Computed values

Compound	Symmetry	System	Functional	Result
Y2IrNi	P21/m	(100) surface, 15.6 Å film	DFT (PBEsol)	DOS near EF (about ±0.2 eV) 0.616 states/eV per atom
Mn3Sb	-	(111) slab, approximately 9 Å thick, with Fe on the outermost Mn sites	DFT-LDA	DOS near EF (about ±0.2 eV) 0.921 states/eV per atom; spin polarisation of the electronic states near the Fermi level 11.79 %; maximum spin magnetic moment on a single atom 2.103 μB